Computed values

Formula  Symmetry  Case  Functional  Formation energy [eV]
Mg3Cd3Te2Se4  P-4m2  neutral Cd vacancy, Cd-rich  r²SCAN+rVV10  3.84
triclinic BeCN$_{2}$  P-1  neutral Be vacancy (V$_{Be}$), Be-rich conditions  r2SCAN meta-GGA  2.59
2H-tungsten diselenide  P6$_{3}$/mmc  neutral W vacancy (V$_{W}$), W-rich conditions  r²SCAN+rVV10  5.50
CaCu3Ti2Ta2O12  Pn-3  neutral O vacancy, O-rich  r2SCAN meta-GGA  4.77
orthorhombic Cu$_{2}$O$_{11}$Te$_{2}$W$_{4}$  Cmcm  neutral O vacancy (V$_{O}$), O-rich conditions  r2SCAN meta-GGA  4.42
anorpiment (As2S3)  P-1  neutral As vacancy, As-rich  r²SCAN+rVV10  1.68
orthorhombic CdCsP  Cmcm  neutral Cd vacancy (V$_{Cd}$), Cd-rich conditions  r2SCAN meta-GGA  1.25
tetragonal Ag$_{22}$Cu$_{8}$MoTa$_{8}$Te$_{40}$Ti  P-4  neutral Cu vacancy (V$_{Cu}$), Cu-rich conditions  r2SCAN meta-GGA  0.87
monoclinic CoHfO$_{6}$Y$_{2}$  P2$_{1}$/c  neutral O vacancy (V$_{O}$), O-rich conditions  r²SCAN+U+rVV10  6.66
orthorhombic Al$_{2}$LaZn$_{3}$  Cmmm  neutral Zn vacancy (V$_{Zn}$), Zn-rich conditions  r2SCAN meta-GGA  0.35
trigonal B$_{6}$CeIn$_{5}$O$_{18}$  P-3  neutral O vacancy (V$_{O}$), O-rich conditions  r2SCAN meta-GGA  5.58
monoclinic As$_{2}$Hf$_{2}$O$_{9}$  C2/m  neutral O vacancy (V$_{O}$), O-rich conditions  r2SCAN meta-GGA  2.46
trigonal K$_{2}$Ni$_{2}$O$_{7}$Ti$_{2}$  P-31m  neutral O vacancy (V$_{O}$), O-rich conditions  r²SCAN+U  6.01
V3As2O9  P4bm  neutral As vacancy, As-rich  r²SCAN+U  2.21
orthorhombic BiO$_{4}$Re  Cmcm  neutral O vacancy (V$_{O}$), O-rich conditions  r2SCAN meta-GGA  4.28
monoclinic Li$_{3}$Mn$_{3}$O$_{8}$  C2/c  neutral O vacancy (V$_{O}$), O-rich conditions  r2SCAN meta-GGA  0.53
rhombohedral LaNiO$_{3}$  -  neutral O vacancy (V$_{O}$), O-rich conditions  r2SCAN meta-GGA  2.38
monoclinic O$_{12}$Rb$_{2}$Ta$_{2}$TeW  C2/m  neutral O vacancy (V$_{O}$), O-rich conditions  r2SCAN meta-GGA  2.57
LiBe2BO4  Pmn21  neutral O vacancy, O-rich  r2SCAN meta-GGA  7.53
cubic C$_{12}$N$_{4}$Si$_{15}$  I-43m  neutral N vacancy (V$_{N}$), N-rich conditions  r2SCAN meta-GGA  4.73
Bi3Co3O11  Pn-3  neutral O vacancy, O-rich  r2SCAN meta-GGA  0.64
rhombohedral Ba$_{6}$Mg$_{2}$Sb$_{2}$Te$_{5}$  R-3m  neutral Te vacancy (V$_{Te}$), Te-rich conditions  r²SCAN+rVV10  4.47
Sr4MgSiTe2Se  P63/mmc  neutral Se vacancy, Se-rich  r²SCAN+rVV10  5.22
trigonal NiPt$_{2}$Sc$_{3}$  P-3m1  neutral Ni vacancy (V$_{Ni}$), Ni-rich conditions  r2SCAN meta-GGA  0.52
tetragonal Ba$_{2}$CuO$_{6}$W  I4/mmm  neutral O vacancy (V$_{O}$), O-rich conditions  r2SCAN meta-GGA  3.21
orthorhombic AlSc  Pbam  neutral Sc vacancy (V$_{Sc}$), Sc-rich conditions  r2SCAN meta-GGA  1.90
Ca10VO4(PO4)5F2  Pm  neutral O vacancy, O-rich  r2SCAN meta-GGA  5.12
monoclinic CuIn$_{2}$Se$_{4}$V  C2  neutral Cu vacancy (Vac$_{Cu}$), Cu-rich conditions  r²SCAN+rVV10  0.75
ScIn2(BO3)3  P-3c1  neutral O vacancy, O-rich  HSE06 hybrid DFT  5.76
Ag2CrO2  P-3m1  neutral O vacancy, O-rich  r2SCAN meta-GGA  4.30
cubic Al$_{4}$Cu$_{3}$O$_{12}$Y  Im-3  neutral O vacancy (V$_{O}$), O-rich conditions  r2SCAN meta-GGA  2.93
monoclinic Cu$_{2}$SeSnTe$_{3}$Zn  Cm  neutral Zn vacancy (V$_{Zn}$), Zn-rich conditions  r²SCAN+rVV10  1.40